r2SCAN+U+rVV10 gives triclinic MnBa2KCl8 (space group No. 2) an electron effective mass of 20.00 electron masses.

r2SCAN+rVV10 shifted to the HSE06 gap predicts that monoclinic C16H12B2Mn2O6 (space group No. 14) has a refractive index at long wavelengths of 1.86, an electronic permittivity of 3.48, a refractive index at 589 nm of 1.92, a birefringence at long wavelengths of 0.080, a birefringence at 589 nm of 0.103 and a Abbe number of 23.

r2SCAN shifted to the HSE06 gap gives monoclinic CsCOF3 (space group No. 14) a refractive index at 589 nm (nearly perpendicular to the ab plane) of 1.43, a refractive index at 589 nm (along b) of 1.44 and a refractive index at 589 nm (at 9° from a) of 1.46.

DFT-r2SCAN gives orthorhombic SnEu2O4 (space group No. 55) a site moments (Eu) of 6.62 μB.

DFT-r2SCAN predicts that L10 InMg has a plasma frequency of 9.53 eV, a rms Fermi velocity of 14.7 ×10⁵ m/s, a resistivity times mean free path of 8.22 ×10⁻¹⁶ Ω m², a lowest plasma frequency of 9.11 eV, a highest plasma frequency of 9.73 eV and a resistivity times mean free path along best axis of 7.96 ×10⁻¹⁶ Ω m².

DFT-r2SCAN predicts that monoclinic PaSe2O6F (space group No. 15) has a field gradient Vzz (Pa) of -17.1 ×10²¹ V/m², a field gradient's asymmetry (Pa) of 0.43, a field gradient Vzz (Se) of -35.4 ×10²¹ V/m², a field gradient's asymmetry (Se) of 0.25, a field gradient Vzz (F) of 4.16 ×10²¹ V/m² and a field gradient's asymmetry (F) of 0.52.

DFT-r2SCAN predicts that CsScMo2O8 (space group P-3m1) has an elastic constant (C11) of 85.8 GPa, an elastic constant (C12) of 37.7 GPa, an elastic constant (C13) of 12.8 GPa, an elastic constant (C33) of 26.0 GPa, an elastic constant (C44) of 16.7 GPa and an elastic constant (C14) of 1.8 GPa.

r2SCAN+rVV10 predicts that monoclinic ThCu2Cs2Te4 (space group No. 12) has an electron mass (along b) of 0.38 m_e, an electron mass (along c) of 0.46 m_e and an electron mass (normal to the bc plane) of 3.7 m_e.

r2SCAN+rVV10 predicts that monoclinic OsK2Br6 (space group No. 12) has a Neel temperature of 82 K, a mean field temperature of 106 K, a Curie Weiss temperature of -98 K, a magnon bandwidth of 29 meV, a fastest magnon speed of 20 km/s and a slowest magnon speed of 15 km/s.

DFT-r2SCAN gives tetragonal AlGa4Pd3Sr2 (space group No. 115) a colour CIELAB (L*) of 82, a colour CIELAB (a*) of 3, a colour CIELAB (b*) of 4 and a colour CIELAB (C*) of 5.

DFT-r2SCAN gives tetragonal Pt2TaTi5 (space group No. 115) an electrons per atom (filled shells, Ti 3d) of 2.9, a band centre from the Fermi level (filled shells, Ti 3d) of -1.48 eV, an electrons per atom (filled shells, Ta 5d) of 4.2, a band centre from the Fermi level (filled shells, Ta 5d) of -2.01 eV, an electrons per atom (filled shells, Pt 5d) of 8.8 and a band centre from the Fermi level (filled shells, Pt 5d) of -4.23 eV.

DFT-r2SCAN predicts that orthorhombic Ir2CoHf3 (space group No. 65) has a formation energy of -0.81 eV per atom.

r2SCAN+U predicts that BaW(PO4)2 (space group C2/m) has a distance to the next valence band of its spin of 0.41 eV.

DFT-r2SCAN predicts that orthorhombic Cu2OSe (space group No. 63) has a magnetic moment of 0.00 μB per atom.

r2SCAN+rVV10 predicts that monoclinic AuHgRbSe2 (space group No. 13) has a field gradient Vzz (Rb) of 2.07 ×10²¹ V/m², a field gradient's asymmetry (Rb) of 0.32, a quadrupole coupling size (Rb) of 6.69 MHz, a highest NQR line (Rb) of 3.40 MHz, a field gradient Vzz (Se) of -6.54 ×10²¹ V/m² and a field gradient's asymmetry (Se) of 0.45.

DFT-HSE06 gives cubic TiRaO3 (space group No. 221) a computed band gap of 3.03 eV.